| crystal | case | functional | largest Cl-Zr-P angle [degrees] |
|---|---|---|---|
| gaseous ZrCl4(PH3)⁺ | doublet, cation of: tetrachloro(phosphine)zirconium | ωB97X-D3(BJ) | 172 |